With DFT (PBEsol), we obtain for a Bi_Si center (site 1 of 3) in rhombohedral platinum nickel silicide PtNi₂Si₃ (R3m) (1 out of 12) a substitutional energy of 1.63 eV.
Calculations on tetragonal intermetallic MnPtPdNi₅ (P4/mmm) with DFT (PBEsol) yield a D(E) averaged from about 0.4 eV below to about 0.4 eV above EF of 1.416 states/eV per atom, a spin polarisation near the Fermi level of -14.16 % and a largest local magnetic moment (spin contribution) of 3.131 Bohr magnetons.
Calculations on a Co_Ru center (next to 4 Al and 4 Ti) in tetragonal intermetallic Ti₂Ru₃IrAl₂ (P4/mmm) (1 out of 12) with HSE06 hybrid DFT yield a D(E) averaged from about 0.4 eV below to about 0.4 eV above EF of 0.195 states/eV per atom.
Calculations on rhombohedral niobium carbide Nb₃C₂ (R3̄c) with r2SCAN meta-GGA yield a formation enthalpy of -0.66 eV/atom.
Calculations on the (100) surface of tetragonal lanthanum gold gallium silicide LaAu₂GaSi (P4/nmm) (thickness t = 10.8 Å) with BLYP yield a D(E) averaged from about 0.2 eV below to about 0.2 eV above EF of 0.505 states/eV per atom.
Calculations on orthorhombic intermetallic NiCuAl (Cmcm) with SevenNet-l3i5 (machine-learned potential) (remark: doubtful: it relaxed to a cell whose proportions differ from the given one's by over 8%) yield a formation enthalpy of -0.44 eV/atom.
With r2SCAN meta-GGA, we obtain for a neutral Ca_Sb center in hexagonal calcium antimonide CaSb (P6₃/mmc) (cell size N_atoms = 32) an average outward relaxation of the first-neighbor shell around the defect of 0.240 Å and a largest displacement of a host atom of 0.418 Å.
Calculations on monoclinic intermetallic Ca₅Ag (C2/m) with HSE12s yield a D(E) averaged from about 0.4 eV below to about 0.4 eV above EF of 0.856 states/eV per atom.